Calculated properties

compound  symmetry  system  method  result
(112)-oriented Fe2MnAl surface  I4/mmm, no. 139  -  r2SCAN meta-GGA  surface energy per unit area 1.90 J/m²
NdNiRu  Imma, no. 74  -  r2SCAN meta-GGA  theoretical density 9.76 g/cm3; energy relative to competing phases -7 meV per atom; total DOS at the Fermi energy 0.75 per eV per atom
GaTaO4 (gallium tantalate)  P2/c, no. 13  temperature: 300  Boltzmann equation in PET-MAD, on a structure that the potential relaxed and DFT didn't  mean phonon thermal conductivity κph at 300 K from the Peierls-Boltzmann equation with a learned interatomic potential 9.92 W/mK; κL along the highest-κL direction (BTE, MLIP, 300 K) 12.53 W/mK; lowest principal lattice thermal conductivity (LTC) at 300 K from a phonon BTE calculation with a machine learning potential (MLP) 7.20 W/mK; lattice thermal conductivity anisotropy ratio κ_max/κ_min at 300 K (BTE, machine-learned potential) 1.74; isotropic average of κl at 300 K in the absence of isotopic disorder (MLFF-based Boltzmann transport calculation) 9.95 W/mK; average phonon linewidth-to-frequency ratio at 300 K from the Boltzmann transport equation with a machine-learned interatomic potential 1.77 %
Sc4C3  I-43d, no. 220  temperature: 900, carriers: holes, doping: 19  strained cells' stresses (r²SCAN+rVV10)  longitudinal modulus used as AMSET input 221 GPa